Task: estimate the PET-OMat-S (machine-learned potential) result for InAlN2 (space group R3m).
Answer: ΔEf -0.58 eV atom⁻¹

Q: What does LDA give for InGaS2 (space group P63mc)?
A: The ΔEf is -0.64 eV atom⁻¹.

Task: estimate the PBE+U result for Eu2Ir3Al9 (space group Cmcm).
Answer: ΔEf -0.71 eV atom⁻¹

Q: What does MACE-MPA-0 (machine-learned potential) give for ZnIn2SiO6 (space group P-6m2)?
A: The ΔEf is -1.82 eV atom⁻¹.

Task: estimate the PBEsol result for Ge2BiSb3Te8 (space group Pm).
Answer: ΔEf -0.02 eV atom⁻¹

Task: estimate the PBE result for Cu2ZnSiO4 (space group P-3m1).
Answer: ΔEf -0.98 eV atom⁻¹

Task: estimate the MACE-MPA-0 (machine-learned potential) result for W4CoAl7 (space group Imm2).
Answer: ΔEf -0.04 eV atom⁻¹

Task: estimate the PBEsol result for Mn2SeTe (space group P-4m2) (remark: not the ground state).
Answer: ΔEf 0.00 eV atom⁻¹